[DFT-HSE06] boron nitride in No. 216, vacancy–O defect pair (Va_B–O_N), charge 0, spin 1, about C3v symmetry, nucleus: N with 4 B at 1.56 to 1.58 Å, 2.46 Å from the atom with the most spin, mean of 6 alike: isotropic ¹⁴N hyperfine coupling a = 3.08 MHz, axial ¹⁴N hyperfine coupling b (A∥ = a + 2b) = 1.13 MHz, quadrupole coupling eQVzz/h of ¹⁴N = 0.18 MHz, field-gradient asymmetry η = 0.13, net spin on the atom (in its Voronoi cell) = 0.035 electrons, net s spin on the atom (in its PAW sphere) = 0.003 electrons
[PBEsol on HSE06 geometries] gallium nitride, Cr dopant on a Ga site (Cr_Ga), charge -1, spin 2, about C3v symmetry, nucleus: N with 3 Ga at 1.92 Å and 1 Cr at 2.02 Å, 2.02 Å from the atom with the most spin: isotropic ¹⁴N hyperfine coupling a = -2.76 MHz, axial ¹⁴N hyperfine coupling b (A∥ = a + 2b) = -0.51 MHz, quadrupole coupling eQVzz/h of ¹⁴N = -0.72 MHz, net spin on the atom (in its Voronoi cell) = 0.022 electrons
[r2SCAN on HSE06 geometries] aluminum nitride, Zn–Mg defect pair (Zn_Al–Mg_Al), charge 0, spin 1, about Cs symmetry, nucleus: N with 3 Al at 1.86 to 1.89 Å and 1 Zn at 1.93 Å, 3.18 Å from the atom with the most spin, mean of 2 alike (remark: in a test radical the isotropic part was over 25% off the all-electron value): isotropic ¹⁴N hyperfine coupling a = 3.80 MHz, axial ¹⁴N hyperfine coupling b (A∥ = a + 2b) = 2.44 MHz
[PBEsol on HSE06 geometries] beta-silicon nitride, Pd dopant on a Si site (Pd_Si), charge 0, spin 1, about C1 symmetry, nucleus: N with 2 Si at 1.72 to 1.73 Å and 1 Pd at 1.98 Å, 1.98 Å from the atom with the most spin (remark: the ground state is unsure): isotropic ¹⁴N hyperfine coupling a = 6.23 MHz, axial ¹⁴N hyperfine coupling b (A∥ = a + 2b) = 3.40 MHz, net spin on the atom (in its Voronoi cell) = 0.160 electrons